Computed values

## ordered ScBiTe0.25Se0.75 [#107]
PBEsol results
remark: doubtful: the cell and its end members may not have kept one structure
enthalpy of mixing ΔH_mix from the P4/nmm end members ScBiTe and ScBiSe: 14.56 meV atom⁻¹